C$_7$Mo$_2$NbTa$_4$ in Cm, molybdenum-site manganese (Mn$_\text{Mo}$) (site 1 of 2), 1 out of 6 | r2SCAN meta-GGA | ΔE$_{sub}$: 0.17 eV